We ran r2SCAN on RbNa2NiO2 (I4/mmm) and found that its distance to the convex hull is 21 meV per atom, its energy of cohesion is 3.40 eV/atom and its D_calc is 3.65 g/cm^3. When NiPd3Se6 (R3) is calculated with r2SCAN, the Ni–Se nearest-neighbor distance is 2.43 angstrom and the Pd–Se nearest-neighbor distance is 2.53 angstrom.